DFT results

orthorhombic Ga3InSr2 (Fmmm) was studied in r2SCAN, where its reflectance dip wavelength equals 510 nm and its reflectivity at the dip equals 33 %.
triclinic HgNa2RbF8 (P-1) was studied in r2SCAN shifted to the HSE06 gap, where its calculated E_onset − E_g equals 0.00 eV, its direct-transition absorption onset at α = 10 × 10⁴ cm⁻¹ equals 2.69 eV, its optical absorption coefficient for vertical transitions at a wavelength of 589 nm equals 0.00 per μm and its photovoltaic efficiency limit of a 0.5 μm film from direct optical transitions equals 3.5 %.